Calculations on CsIn2O2Rb (Cm, no. 8) with r²SCAN yield a hole eff. mass (directional harmonic avg.) of 1.088 m0.

Experiment gives AgGaS2 (I-42d) a band gap of 2.75 eV (298 K). Calculations on chalcopyrite silver gallium sulfide (I-42d, no. 122) with evGW@r²SCAN yield a computed maximum gap around the Fermi energy of 2.239 eV and a computed energy gap between occupied and unoccupied states of 2.239 eV.

Calculations on Co4IrPd2PtSi4 (I-42m, no. 121) with r²SCAN yield a volume per atom of 13.6 Å³ per atom.

Calculations on a neutral titanium monovacancy (V_Ti) (next to 4 Cu and 4 Ru) in Cu2RuTi3 (P4/mmm, no. 123) (24 atoms/cell) with HSE06 yield a density of states within about 0.4 eV of the Fermi energy of 0.494 states/eV per atom, a spin polarization P close to the Fermi level of -5.20 % and a maximum site-projected spin moment of 1.157 Bohr magnetons.

With HSE06, we obtain for a neutral Y vacancy (11-fold site) in Y6Ga2Al (P-62m) (27-atom cell, from the pure elements) (remark: doubtful: it includes the strain energy of another functional's geometry) an E_form of 1.86 eV.

With SevenNet-0 (machine-learned potential), we obtain for AsB5N4 (Imm2, no. 44) a bulk modulus B of 271 GPa.

Experimentally, undoped Cu2CdSnS4 (stannite, I-42m) has a band gap of 1.29 eV (direct). With N12-SX, we obtain for tellurium at the copper position (Te_Cu) in černýite (copper cadmium tin sulfide) (1/8 substitution) a computed maximum gap around the Fermi energy of 0.749 eV and a computed energy gap between occupied and unoccupied states of 0.000 eV.

Calculations on the (101) surface plane of Co5CrGa4 (P4/mmm, no. 123) (thickness t = 8.3 Å) with PBEsol yield a vacuum work function of 4.29 eV.

Calculations on B substituting for N (site 3 of 3) in Hf3Zr2TiN6 (P-3m1) (1 in 24) with r²SCAN yield a density of states within about 0.4 eV of the Fermi energy of 0.314 states/eV per atom.

With PBEsol, we obtain for a (001) film of Zr3Sn (about 10 Å thick, with Al for the outermost Sn) a density of states within about 0.2 eV of the Fermi energy of 1.343 states/eV per atom.

Calculations on neutral interstitial carbon (C_i) in C6Ta2WZr3 (P1, no. 1) (36 atoms/cell) with N12 yield a density of states within about 0.4 eV of the Fermi energy of 0.291 states/eV per atom.

Calculations on lanthanum at the scandium position (La_Sc) in K2O6RuSc (Fm-3m, no. 225) (1/4 substitution) with OFR2 (remark: doubtful: it includes the strain energy of another functional's geometry) yield a substitution energy E_sub of 1.89 eV.

Calculations on a neutral carbon monovacancy (V_C) (site 1 of 4) in C4MoSi3 (P1, no. 1) (32 atoms/cell) with r²SCAN yield an average outward breathing displacement of the defect's nearest neighbours of 0.093 Å.

Calculations on the (100) surface of Na2TlPS4 (I-42m) (7.0 Å film) with HSE06 yield a computed band gap of 3.33 eV.

Calculations on S substituting for O (site 1 of 2) in Sc2CoSnO6 (R3) (1 in 24) with PBEsol yield a total spin moment ms of the cell of 12 Bohr magnetons and a maximum site-projected spin moment of 2.521 Bohr magnetons.

Calculations on the (11-20) surface of PtNi2Si4 (R-3m) (5.5 Å film) with HSE06 (remark: doubtful) yield a density of states within about 0.2 eV of the Fermi energy of 0.182 states/eV per atom.